We ran LAK on r2SCAN geometries on an O atom (bonded to 2 In and 2 Zn at 1.98 to 2.20 Å) in non-crystalline In-Zn oxide of metal composition In:Zn = 1:3 (defect-free, melt-quenched sample 2) (remark: such values missed their lab check; a learned potential made the glass) and found that its C_Q(¹⁷O) is 1.30 MHz. We ran HSE06 on r2SCAN geometries on an O atom (bonded to 2 Ga and 1 Zn; 2.71 Å from the defect) at interstitial H (charge +1; as a hydroxyl; nearest metals Zn at 2.3 Å, Zn at 2.6 Å, Zn at 2.6 Å, Zn at 2.7 Å and Ga at 2.8 Å) in amorphous InGaZnO4 (a-InGaZnO4) (remark: such values missed their lab check; a learned potential made the glass) and found that its C_Q(¹⁷O) is 5.43 MHz. We ran r²SCAN on an O atom (bonded to 4 In; 3.09 Å from the defect) at an O vacancy holding one H (charge -1; as H on metal; the missing O was bonded to 3 In and 1 Ga; nearest metals In at 2.0 Å, Ga at 2.1 Å, In at 2.2 Å, In at 2.4 Å and Ga at 3.2 Å) in amorphous In-Ga oxide (In:Ga = 1:1) (remark: such values missed their lab check; a learned potential made the glass; it may ionize in a larger cell; metals trap two of the electrons, and in HSE06 such forms are almost never as stable as charge +1) and found that its C_Q(¹⁷O) is 4.42 MHz and its quadrupolar asymmetry parameter η_Q is 0.34. When an O atom (bonded to 2 Ga and 1 Zn at 1.84 to 2.03 Å) in amorphous In-Ga-Zn oxide (In:Ga:Zn = 4:2:3) (defect-free, quenched sample 5) is calculated with LAK on r2SCAN geometries (remark: such values missed their lab check; a learned potential made the glass), the C_Q(¹⁷O) is 3.23 MHz. We ran r²SCAN on an O atom (bonded to 2 In and 2 Zn; 3.51 Å from the defect) at interstitial H (charge +1; as a hydroxyl; nearest metals Zn at 2.4 Å, In at 2.7 Å, In at 2.7 Å, Zn at 2.8 Å and In at 2.9 Å) in non-crystalline In-Zn oxide of metal composition In:Zn = 2:1 (remark: such values missed their lab check; a learned potential made the glass; includes a lasting rearrangement of the glass; the sign means little, as η is near 1) and found that its C_Q(¹⁷O) is 3.26 MHz and its quadrupolar asymmetry parameter η_Q is 0.95. When an O atom (bonded to 2 In and 2 Zn at 1.97 to 2.15 Å) in amorphous indium gallium zinc oxide with an atomic ratio of In:Ga:Zn = 5:1:6 (defect-free, melt-quenched sample 2) is calculated with HSE06 on r2SCAN geometries (remark: such values missed their lab check; a learned potential made the glass; the sign means little, as η is near 1), the C_Q(¹⁷O) is -2.34 MHz. We ran LAK on r2SCAN geometries on an O atom (bonded to 2 In, 1 Ga and 1 Zn; 3.33 Å from the defect) at an O vacancy (charge 0; the missing O was bonded to 2 In and 2 Zn; nearest metals Zn at 1.7 Å, In at 1.8 Å, In at 2.5 Å, Zn at 2.6 Å and Zn at 3.5 Å) in amorphous indium gallium zinc oxide with an atomic ratio of In:Ga:Zn = 1:1:2 (remark: such values missed their lab check; a learned potential made the glass) and found that its C_Q(¹⁷O) is 4.61 MHz. We ran LAK on r2SCAN geometries on an O atom (bonded to 2 Ga and 2 Zn; 3.03 Å from the defect) at an O vacancy (charge +2; the missing O was bonded to 1 In, 2 Ga and 1 Zn; nearest metals Ga at 2.4 Å, Zn at 2.5 Å, In at 2.5 Å, Ga at 2.8 Å and Ga at 3.6 Å) in amorphous indium gallium zinc oxide with an atomic ratio of In:Ga:Zn = 1:2:1 (remark: such values missed their lab check; a learned potential made the glass) and found that its C_Q(¹⁷O) is 2.34 MHz. We ran HSE06 on r2SCAN geometries on an O atom (bonded to 2 In and 2 Zn at 1.98 to 2.21 Å) (the lower in coupling of 2 such) in amorphous In-Ga-Zn oxide (In:Ga:Zn = 3:1:2) (defect-free, quenched sample 2) (remark: such values missed their lab check; a learned potential made the glass) and found that its C_Q(¹⁷O) is -1.79 MHz. We ran LAK on r2SCAN geometries on an O atom (bonded to 4 Zn; 2.78 Å from the defect) at an O vacancy holding one H (charge -1; as H on metal; the missing O was bonded to 1 In and 3 Zn; nearest metals Zn at 1.8 Å, Zn at 2.2 Å, In at 2.3 Å, Zn at 2.5 Å and Zn at 3.1 Å) in amorphous In-Zn oxide (In:Zn = 1:5) (remark: such values missed their lab check; a learned potential made the glass; it may ionize in a larger cell; metals trap two of the electrons, and in HSE06 such forms are almost never as stable as charge +1; the sign means little, as η is near 1) and found that its C_Q(¹⁷O) is 1.69 MHz. We ran r2SCAN with semicore states on an O atom (bonded to 2 In and 2 Zn at 1.97 to 2.24 Å) in amorphous indium gallium zinc oxide with an atomic ratio of In:Ga:Zn = 2:1:1 (defect-free, melt-quenched sample 1) (remark: such values missed their lab check; a learned potential made the glass; the sign means little, as η is near 1) and found that its C_Q(¹⁷O) is -1.93 MHz. We ran HSE06 on r2SCAN geometries on an O atom (bonded to 3 Ga; 2.69 Å from the defect) at an O vacancy holding one H (charge -1; as H on metal; the missing O was bonded to 1 In and 2 Ga; nearest metals Ga at 1.4 Å, In at 1.9 Å, Ga at 2.1 Å, In at 3.4 Å and Ga at 3.5 Å) in amorphous indium gallium zinc oxide with an atomic ratio of In:Ga:Zn = 1:4:1 (remark: such values missed their lab check; a learned potential made the glass; metals trap two of the electrons, and in HSE06 such forms are almost never as stable as charge +1) and found that its C_Q(¹⁷O) is 5.49 MHz. When an O atom (bonded to 4 In at 2.09 to 2.33 Å) in amorphous In2O3 (a-In2O3) (defect-free, melt-quenched sample 3) is calculated with LAK on r2SCAN geometries (remark: such values missed their lab check; a learned potential made the glass), the C_Q(¹⁷O) is -1.50 MHz. When an O atom (bonded to 3 Ga; 2.83 Å from the defect) at interstitial H (charge -1; as H on metal; nearest metals Ga at 1.5 Å, Ga at 2.7 Å, Ga at 2.9 Å, Ga at 3.1 Å and Ga at 3.4 Å) in amorphous Ga2O3 is calculated with HSE06 on r2SCAN geometries (remark: such values missed their lab check; a learned potential made the glass; usually not the lowest form at this charge), the C_Q(¹⁷O) is 5.85 MHz. When an O atom (bonded to 4 In; 2.59 Å from the defect) at an O vacancy holding two H (charge 0; as two H on metals; the missing O was bonded to 3 In and 1 Ga; nearest metals In at 2.2 Å, In at 2.2 Å, In at 2.2 Å, Ga at 2.3 Å and In at 3.1 Å) in amorphous indium gallium zinc oxide with an atomic ratio of In:Ga:Zn = 4:1:1 is calculated with HSE06 on r2SCAN geometries (remark: such values missed their lab check; a learned potential made the glass), the C_Q(¹⁷O) is 3.11 MHz. We ran r²SCAN on an O atom (bonded to 2 In and 1 Zn; 2.95 Å from the defect) at an O vacancy holding one H (charge +1; as H on metal; the missing O was bonded to 3 In and 1 Zn; nearest metals Zn at 2.1 Å, In at 2.1 Å, In at 2.6 Å, In at 3.1 Å and In at 3.2 Å) in non-crystalline In-Zn oxide of metal composition In:Zn = 1:2 (remark: such values missed their lab check; a learned potential made the glass) and found that its C_Q(¹⁷O) is -3.34 MHz and its quadrupolar asymmetry parameter η_Q is 0.54.